First-principles data

Calculations on interstitial Ni at the As core of the Lomer edge dislocation in gallium arsenide (F4̄3m, no. 216) (Burgers vector 1/2⟨110⟩, line along ⟨110⟩, glide plane (001), core structure: 5/7 ring, one defect per 16.0 Å of line) with HSE06 on r2SCAN geometries (remark: not checked against measurements; the crystal between the cell's cores is strongly sheared) yield a most stable charge state at the dislocation core with the Fermi level 47% of the way up the gap of 0.00 e, a stable q (bulk site, EF 47% of the way from VBM to CBM) of 0.00 e and a charge transition level ε(+1/0) in the bulk, relative to the VBM of 0.60 eV.

Calculations on an extra Ta atom in amorphous In2O3 (Fermi level at mid-gap) with r2SCAN (remark: not checked against measurements; a learned potential made the glass; the cell was lower at charge +3 and +4, which isn't counted) yield a thermodynamically stable charge state of 5 e.

Calculations on niobium interstitial in hydrogenated silicon nitride glass (SiN:H), 20 at.% hydrogen (Fermi level at mid-gap) with HSE06 on r2SCAN geometries (remark: not checked against measurements; the glass is a bond-switching model; no lower charge was tried) yield a thermodynamically stable charge state of 1 e.

Calculations on an interstitial Fe atom in organosilicate glass (SiCOH) with 25% CH₂ bridges (Fermi level at mid-gap) with HSE06 on r2SCAN geometries (remark: not checked against measurements; the glass is a bond-switching model) yield a thermodynamically stable charge state of 0.00 e.

With DD-PBE0 on r2SCAN geometries, we obtain for interstitial Ni in amorphous Si₄O₅N₂ (Fermi level at mid-gap) (remark: not checked against measurements; a learned potential made the glass) a thermodynamically stable charge state of 1 e.

Calculations on an extra Ag atom in amorphous SiBCN with 8% H (Fermi level at mid-gap) with r2SCAN+rVV10 on r2SCAN geometries (remark: not checked against measurements; the glass is a bond-switching model; no lower charge was tried; the guest binds to a flaw of the glass in some cells) yield a thermodynamically stable charge state of -1 e.

With HSE06 on r2SCAN geometries, we obtain for Na on Zn's site at the Se core of the 30° Shockley partial in zinc selenide (F4̄3m, no. 216) (Burgers vector 1/6⟨112⟩, line along ⟨110⟩, glide plane (111), lowest core structure found, one defect per 16.0 Å of line) (remark: not checked against measurements) a thermodynamically stable defect charge state at the core, midgap Fermi level of 1 e and a most stable charge state in the bulk with the Fermi level at mid-gap of -1 e.

With DD-PBE0 on r2SCAN geometries, we obtain for an extra W atom in amorphous Si3N4 (Fermi level at mid-gap) (remark: not checked against measurements; a learned potential made the glass; no lower charge was tried; the guest binds to a flaw of the glass in some cells) a thermodynamically stable charge state of 0.00 e.

Calculations on interstitial Ag in amorphous Al₃O₃N (Fermi level at mid-gap) with DD-PBE0 on r2SCAN geometries (remark: not checked against measurements; a learned potential made the glass) yield a thermodynamically stable charge state of 1 e.

With r2SCAN, we obtain for an added germanium atom in amorphous silicon oxycarbide with 9% C and no H (Fermi level at mid-gap) (remark: not checked against measurements; the glass is a bond-switching model; no lower charge was tried) a thermodynamically stable charge state of 0.00 e.

With DD-PBE0 on r2SCAN geometries, we obtain for an excess Ca atom dissolved in P-doped SiO2 glass with P:Si of 1:8 (Fermi level at mid-gap) (remark: not checked against measurements; the glass is a bond-switching model; no lower charge was tried) a thermodynamically stable charge state of 2 e.

Calculations on In on Ga's site at the P core of the 30° Shockley partial in gallium phosphide (F4̄3m, no. 216) (Burgers vector 1/6⟨112⟩, line along ⟨110⟩, glide plane (111), core structure: glide set, with its core atoms paired along the line, one defect per 15.4 Å of line) with HSE06 on r2SCAN geometries (remark: not checked against measurements) yield a thermodynamically stable defect charge state at the core, midgap Fermi level of 0.00 e and a most stable charge state in the bulk with the Fermi level at mid-gap of 0.00 e.